[r2SCAN+rVV10 with HSE06 band edges] film of rhombohedral Ba3Nb2O8 (0001) on monoclinic SrBiO3 (011): valence-band offset (film minus the substrate) = -2.43 eV, conduction-band offset (film minus the substrate) = 2.67 eV
[r2SCAN+rVV10] cubic CuCl (110) deposited on cubic SiGe (110), coincidence cell 2: work of separation = 1.23 J m-2, min. cross-interface atomic distance = 2.13 Å, interfacial dipole shift = -0.02 eV